Computed values

Formula	Symmetry	Case	Functional	Remark	Result
ScB7N8	Cmm2	-	PBE+D3(BJ)	-	hole mass (harmonic mean over directions) 1.951 m_e
Cs2FeGaS4	C2	-3% biaxial strain in the (001) plane	LDA	doubtful	hole mass (harmonic mean over directions) 2.843 m_e
Hf$_{2}$SrBaO$_{6}$	P4$_{2}$/mcm	-	PBE	doubtful	hole mass (harmonic mean over directions) 2.240 m_e
WMoO$_{6}$	Amm2	-	PBEsol	doubtful	hole mass (harmonic mean over directions) 1.621 m_e
YAlN2	Ima2	-	mBJ	-	hole mass (harmonic mean over directions) 2.485 m_e
AlGaInP$_{3}$	Imm2	-	PBEsol	-	hole mass (harmonic mean over directions) 0.231 m_e; shear modulus (Hill average) 42.11 GPa; Young's modulus (Hill average) 107.2 GPa; Poisson's ratio (Hill average) 0.273; Vickers hardness (empirical estimate) 6.358 GPa
GeBiSb$_{3}$S$_{7}$	P3m1	-	LDA (VWN)	-	hole mass (harmonic mean over directions) 0.374 m_e
Sb$_{2}$S$_{3}$	-	2D form, +1.6% in-plane biaxial strain	revPBE+D3(BJ)	doubtful	hole mass (harmonic mean over directions) 0.908 m_e
SiO$_{2}$	P6$_{2}$22	uniaxially strained by -4.5% along [1-100], zero transverse strain	PBE	-	hole mass (harmonic mean over directions) 2.250 m_e
AlBaSiH	P3m1	(0001)-plane biaxial strain: -1%	rSCAN	-	hole mass (harmonic mean over directions) 0.604 m_e
GeSi3	P2/m	-1% uniaxial strain along [100]	GLLB-SC	-	hole mass (harmonic mean over directions) 0.226 m_e
SnSi$_{3}$S$_{8}$	C2	sheared by +1.8% between the [010] and [001] axes	PBE	doubtful	hole mass (harmonic mean over directions) 1.608 m_e
GeSiO4	Fmmm	-	PBE	doubtful	hole mass (harmonic mean over directions) 1.687 m_e
Sr$_{2}$H$_{3}$I	P-3m1	+2% uniaxial strain parallel to [1-100]	LDA	-	hole mass (harmonic mean over directions) 0.266 m_e; energy relative to the unstrained cell 1.182 meV/atom; uniaxial stress, positive in tension 1.153 GPa
Al$_{2}$BN$_{3}$	P3m1	-	vdW-DF-cx	-	hole mass (harmonic mean over directions) 0.803 m_e
SnSi$_{5}$C$_{6}$	P3m1	-	optB86b-vdW	-	hole mass (harmonic mean over directions) 0.622 m_e